First-principles data

Ca2Au5Ga4 (Fmmm, No. 69) by r2SCAN meta-GGA -> interband ε2 at 3 eV 8.3, interband ε2 at 5 eV 5.6
Pr3TaO7 (Cmcm, No. 63) by r2SCAN meta-GGA -> electron DOS effective mass 8.0 m_e, Nc at room temperature 5.6e+20 cm⁻³, CB1–CB2 separation 0.21 eV, effective mass of a hole (m*h) 1.9 m_e, density of states effective mass of holes 2.5 m_e, effective density of states in the valence band at room temperature 9.7e+19 cm⁻³
LiMgPdSn-type MnCoNiAl by r2SCAN meta-GGA -> mean atomic volume 11.8 Å3/atom
BaZrPt (P4/nmm, No. 129) by r2SCAN meta-GGA -> volume-specific absorption cross-section σ_abs/V of a small sphere in H₂O (400–700 nm) 19 μm²/μm³, volume-specific absorption cross-section σ_abs/V of a small sphere in H₂O (700–1350 nm) 7.1 μm²/μm³
Ag3TeSe (R32, No. 155) by r2SCAN meta-GGA -> E_f -0.07 eV per atom
NiIn2SnTe (P4/mmm, No. 123), Sn-119 Moessbauer spectrometry by r2SCAN+rVV10 -> Sn isomer shift relative to CaSnO3 or SnO2 2.73 mm/s, Sn Mössbauer ΔEQ 4.04 mm/s, Vzz(Sn) -48.8 ×10²¹ V/m², ηQ(Sn) 0.00
Rb4AgAuBi2 (C2/m, No. 12) by r2SCAN+rVV10 -> Vzz(Rb) -1.73 ×10²¹ V/m², ηQ(Rb) 0.31, absolute value of the nuclear quadrupole coupling constant of rubidium 5.57 MHz, frequency of the uppermost Rb NQR line 2.83 MHz, Vzz(Ag) -18.5 ×10²¹ V/m², ηQ(Ag) 0.03
Ag2PtBr6 (R-3) by r2SCAN+rVV10 -> nearest-neighbour Pt–Br distance 2.49 Å, nearest-neighbour Ag–Br distance 2.75 Å
Mg2HfNi9 (R-3m, No. 166) by r2SCAN meta-GGA -> N(EF) 0.74 per eV per atom
MnCr2Se6 (C2/m) by HSE06 hybrid DFT -> calculated VBM–CBM gap 0.00 eV
Cr2MnRu (P4mm) by r2SCAN meta-GGA -> N_3d(EF) of Cr in states/(eV·Cr atom) 0.21, N_3d(EF) of Mn in states/(eV·Mn atom) 0.11, N_4d(EF) of Ru in states/(eV·Ru atom) 0.54
CdGaBr5 (C2/c) by r2SCAN with spin–orbit coupling -> SOC-induced valence-band spin splitting 0.00 meV, α (VB spin splitting) 0.00 eV Å, spin splitting of the conduction band 0.00 meV, coefficient α of the linear-in-k spin splitting in the conduction band 0.00 eV Å